r2SCAN meta-GGA gives BaPt$_{2}$Al$_{5}$ in No. 71 a width of the photon-energy range with hyperbolic dispersion of 0.00 eV and an average interband dielectric loss factor ε″ over the 800–2500 nm band of 29.
r2SCAN meta-GGA gives Sr$_{3}$Rh$_{2}$Ge$_{7}$ in No. 65 a width of the photon-energy range with hyperbolic dispersion of 0.00 eV and an average interband dielectric loss factor ε″ over the 800–2500 nm band of 40.
r2SCAN meta-GGA predicts that La$_{2}$Rh$_{4}$AlSi$_{3}$ in No. 115 has a width of the photon-energy range with hyperbolic dispersion of 0.00 eV and an average interband dielectric loss factor ε″ over the 800–2500 nm band of 40.
r2SCAN+rVV10 gives Fr$_{3}$Cu$_{2}$Br$_{7}$ in No. 139 a width of the photon-energy range with hyperbolic dispersion of 0.22 eV and an average interband dielectric loss factor ε″ over the 800–2500 nm band of 5.2.
r2SCAN+rVV10 predicts that SrCaNiSi in No. 160 has a width of the photon-energy range with hyperbolic dispersion of 0.20 eV and an average interband dielectric loss factor ε″ over the 800–2500 nm band of 25.
r2SCAN meta-GGA gives ScZr$_{3}$Nb in No. 2 a width of the photon-energy range with hyperbolic dispersion of 0.00 eV and an average interband dielectric loss factor ε″ over the 800–2500 nm band of 55.
r2SCAN meta-GGA predicts that CaMgIn in No. 129 has a width of the photon-energy range with hyperbolic dispersion of 0.28 eV and an average interband dielectric loss factor ε″ over the 800–2500 nm band of 24.
r2SCAN meta-GGA gives PrPdHg in No. 189 a width of the photon-energy range with hyperbolic dispersion of 0.00 eV and an average interband dielectric loss factor ε″ over the 800–2500 nm band of 40.
r2SCAN meta-GGA gives YAu$_{7}$Ga$_{5}$ in No. 44 a width of the photon-energy range with hyperbolic dispersion of 0.00 eV and an average interband dielectric loss factor ε″ over the 800–2500 nm band of 77.
r2SCAN meta-GGA predicts that Ag2In5 in I4/mmm has a width of the photon-energy range with hyperbolic dispersion of 0.00 eV and an average interband dielectric loss factor ε″ over the 800–2500 nm band of 79.
r2SCAN meta-GGA gives Cu$_{2}$AuAl in No. 123 a width of the photon-energy range with hyperbolic dispersion of 0.00 eV and an average interband dielectric loss factor ε″ over the 800–2500 nm band of 8.3.
r2SCAN meta-GGA predicts that ScCu4Si2 in P42/mnm has a width of the photon-energy range with hyperbolic dispersion of 0.00 eV and an average interband dielectric loss factor ε″ over the 800–2500 nm band of 46.